Computed values

diamond-cubic Ge, pair made of a Bi substitutional and a B substitutional, in its lowest form at each charge
functional: DD-r²SCAN
lowest eigenvalue of the elastic dipole tensor in charge state 0 (positive for lattice expansion): -3.2 eV
second-largest principal component of the elastic dipole tensor for charge state 0 (positive if the defect expands the lattice): -3.2 eV
largest principal value of the elastic dipole tensor in charge state 0 (positive for lattice expansion): -1.1 eV

gaseous Pt(MeCp)Me2(NH2)⁺, doublet, cation of: amidodimethyl(methylcyclopentadienyl)platinum
functional: ωB97X-D3(BJ)
shortest center-to-ligand Pt-C distance: 2.076 angstrom
maximum Pt–C distance (central atom to ligand): 2.324 angstrom
distance between Pt and N: 1.932 angstrom
C–Pt–C valence angle: 82 degrees
smallest C-Pt-MeCp angle: 123 degrees
largest C-Pt-MeCp angle: 124 degrees

the gas-phase dissociation V(NtBu)I3⁻ → V(NtBu)I2⁻ + I
functional: ωB97M-V//ωB97X-D3(BJ)
remark: not checked against measurements; far from the other functionals; the double hybrid and the other functionals disagree
dissociation energy (T = 0 K): 2.53 eV

reaction AlH(CH3)2* → AlH(CH3)* + CH3* on Al-terminated RuAl(100) precovered with 2.5 (EtCp) per nm², 1.61 nm² cell
functional: harmonic transition-state theory on RPBE//rev-vdW-DF2
remark: the layer rearranges into a higher form than its reference, and a lower one may exist; the barrier may be too high, as the path starts above the reactants' lowest state; the search may have missed a lower arrangement of the layer; the barrier may be too low, as DFT didn't follow the whole path
log10 of the reverse rate constant in s⁻¹ at 300 °C, per site at unit coverages: 2.5

aqueous conversion of [Fe(C2H4NO2)3] (distorted octahedral, sextet, ligand bound by 3 amine N and 3 carboxyl O) to [Fe(C2H4NO2)2(C2H5NO2)(OH)] (octahedral, sextet, ligand bound by 2 amine N and 3 carboxyl O, protonated at amine N), balanced by liquid water; ligand, in any protonation state: glycinate
functional: LC-ωPBE-D3(BJ)/SMD//B3LYP-D4 with no outer waters
remark: not checked against measurements
change in standard Gibbs free energy at 25 °C: 27.5 kJ mol⁻¹

non-crystalline In-Ga oxide of metal composition In:Ga = 1:5, H atom (neighbours Ga at 1.54 Å (which has 3 O), Ga at 1.93 Å (4 O); nearest O at 2.29 and 2.46 Å) at an O vacancy holding one H (charge -1; as H on metal; the missing O was bonded to 3 Ga; nearest metals Ga at 1.7 Å, Ga at 1.8 Å, Ga at 2.2 Å, In at 3.2 Å and Ga at 3.4 Å)
functional: r2SCAN
remark: such values missed their lab check, which had only other elements; a learned potential made the glass; metals trap two of the electrons, and in HSE06 such forms are almost never as stable as charge +1
²H quadrupole coupling constant C_Q: 0.101 MHz
asymmetry parameter of the nuclear quadrupole interaction: 0.16

clean Au(111), ordered monolayer of the amine C8H19N (R-NH2 → RNH2*, R = octyl), 5.49 molecules per nm², 2 per cell
functional: BEEF-vdW on rev-vdW-DF2 geometries
remark: this kind of calculation missed its lab check; such changes were mostly too negative; without the herringbone reconstruction; not every molecule is bonded to the surface
ΔΦ: -2.03 eV

(001) facet of monoclinic-phase HfO2, fluorinated to 7.6 bridging F per nm², B atom (bonded to 3 Cl, and to O of the surface) of intact adsorbed BCl3, coverage 0.95 per nm²
functional: r²SCAN ΔSCF on r²SCAN+rVV10 geometries
remark: not checked against measurements; one of several forms of this termination; the surface is metastable, as it has a lower form; partly dissociated, with a bond stretched by over 18%
B 1s chemical shift referenced to the boron atom bonded to 3 Cl in the free BCl3 molecule: -1.78 eV
initial-state contribution to the boron 1s chemical shift from boron with 3 bonded chlorine neighbours in BCl3 vapour: -0.46 eV
final-state contribution to the B 1s core-level shift relative to B bonded to 3 Cl in gas-phase BCl3: -1.32 eV

C [#227], Ge-vacancy complex, charge 0, spin 1, about D3d symmetry, nucleus: C with 4 C at 1.53 to 1.56 Å, 1.53 Å from the atom with the most spin, mean of 6 alike
functional: HSE06
¹³C Fermi contact term a: -4.49 MHz
¹³C anisotropic hyperfine parameter b (A∥ = a + 2b): 0.45 MHz
integrated spin magnetization in the atom's Voronoi volume: -0.002 electrons
local s-channel spin population (PAW-sphere projection): -0.001 electrons
p-orbital spin population in the atom's PAW sphere: -0.004 electrons

AlN(10-10) facet whose top Al atoms each carry one OH and whose top N atoms each carry one H, etch step *Al + *OH + HF(g) + HF(g) → *Al-F + HF(g) + H2O(g) (HF turning OH into H2O, with a second HF as the proton's relay), 0.93 nm² cell
functional: r²SCAN+rVV10
remark: not checked against measurements; the surface is metastable, as it has a lower form
activation barrier relative to the adsorbed reactants: 0.40 eV
TS energy relative to isolated reactants: -1.22 eV
activation energy of the reverse reaction starting from the adsorbed products: 0.27 eV
effective activation energy E_a,eff (largest rise from any state to any subsequent state, desorption included): 1.19 eV

gas-phase ligand exchange MoCp2Cl2 + Al(CH3)3 → Mo(CH3)Cp2Cl + Al(CH3)2Cl
functional: r²SCAN-D4//ωB97X-D3(BJ)
remark: not checked against measurements; spin-contaminated; a far lower saddle may exist
activation enthalpy at 298 K relative to the separated reactants on the singlet surface: 17.6 kJ mol⁻¹

amorphous phase of LaAlO3, reaction Al-O + CH3OH → Al-OCH3 + H-O of one molecule with one Al-O bond, at one 1.81 Å bond picked as typical, with the attacked Al bonded to 4 O, and the leaving O to 2 Al and 2 La at angles of 94°, 97° and 158° to the bond, at the transition state
functional: r²SCAN+rVV10
remark: a learned potential made the glass; other bonds change too; the attacked bond doesn't fully break
Al–O distance (attacked atom to leaving atom): 1.87 angstrom
d(Al–O) between the attacked atom and the O from the molecule: 2.42 angstrom
separation of the migrating hydrogen from the molecule-derived oxygen: 1.16 angstrom
distance of the transferred hydrogen atom from the leaving oxygen atom: 1.20 angstrom